DFT results

Crystal & Symmetry & Case & Theory & Remark & Result \\
\hline
Os2Al3 & I4/mmm & free-standing 2.12 nm thick (001) film, 15 atomic layers, both faces Al-terminated and cut 1.26 Å above the next Os layer & RPBE on rescaled r2SCAN geometries & not checked against measurements & energy per atom relative to the bulk crystal at 0 K 0.113 eV atom⁻¹; energy relative to bulk, normalised to the nominal surface area (T = 0 K) 1.37 J/m^2 \\
hafnium disilicide & Cmcm & free-standing wire, 0.47 nm across and running along [100],, wire stoichiometry HfSi3, 4 atoms in the 1D unit cell & PBEsol on rescaled r2SCAN geometries & not checked against measurements & energy per atom relative to the bulk crystal at 0 K (excess atoms referenced to diamond-structure Si) 1.928 eV atom⁻¹; excess energy normalized by nominal surface area (T = 0 K, extra atoms referred to diamond-phase Si) 2.29 J/m^2 \\
rhenium & P6_3/mmc & substrate-free layer, 1.91 nm thick, parallel to the (10-10) plane, atomic layers: 16, termination: Re (both surfaces), as-cut outer layer spacing: 0.80 Å & DFT (r2SCAN) & not checked against measurements & energy per atom relative to the bulk crystal at 0 K 0.296 eV atom⁻¹; energy relative to bulk, normalised to the nominal surface area (T = 0 K) 3.08 J/m^2 \\
Ru2Al3 & I4/mmm & free-standing 0.47 nm diameter [100] nanowire, 4 atoms per repeat, as Al2Ru2 & PBEsol on rescaled r2SCAN geometries & not checked against measurements & formation energy per atom relative to the bulk compound at 0 K (chemical potential of excess atoms taken from ruthenium metal) 1.970 eV atom⁻¹; nominal-area surface energy γ (0 K, excess atoms at the chemical potential of bulk Ru metal) 2.77 J/m^2 \\
cobalt monosilicide & P2_13 & substrate-free layer, 1.77 nm thick, parallel to the (111) plane, 28 atomic layers thick, inequivalent surfaces, Co termination on top, cleaved 0.71 Å above the next Si plane & RPBE on rescaled r2SCAN geometries & not checked against measurements & energy per atom relative to the bulk crystal at 0 K 0.161 eV atom⁻¹; energy relative to bulk, normalised to the nominal surface area (T = 0 K) 2.10 J/m^2 \\
purple gold & Fm-3m & substrate-free layer, 0.21 nm thick, parallel to the (110) plane, 1-atomic-layer slab & DFT (r2SCAN) & not checked against measurements & energy per atom relative to the bulk crystal at 0 K 1.230 eV atom⁻¹; energy relative to bulk, normalised to the nominal surface area (T = 0 K) 1.16 J/m^2 \\
diplatinum silicide & I4/mmm & free-standing wire, 0.46 nm across and running along [110],, wire stoichiometry Pt4Si2, 6 atoms in the 1D unit cell & RPBE on rescaled r2SCAN geometries & not checked against measurements; partly reconstructed from the ideal cut & energy per atom relative to the bulk crystal at 0 K 1.033 eV atom⁻¹; energy relative to bulk, normalised to the nominal surface area (T = 0 K) 1.20 J/m^2 \\
PdSi & Pnma & free-standing 0.17 nm thick (010) film, 1 atomic layer & PBEsol on rescaled r2SCAN geometries & not checked against measurements; as cut, the layer is separate chains rather than a bonded sheet; partly reconstructed from the ideal cut & energy per atom relative to the bulk crystal at 0 K 1.877 eV atom⁻¹; energy relative to bulk, normalised to the nominal surface area (T = 0 K) 1.77 J/m^2 \\